DFT results

* Ga4AlAsSb4 (space group #44), neutral aluminum antisite on the antimony site (Al_Sb) (site 1 of 4), 30-atom supercell: r2SCAN+rVV10 (remark: doubtful: the moment doesn't fit the electron count, so bands are partly filled on this k-mesh) calculated largest energy gap near the Fermi level 0.353 eV, calculated energy gap between occupied and unoccupied states 0.000 eV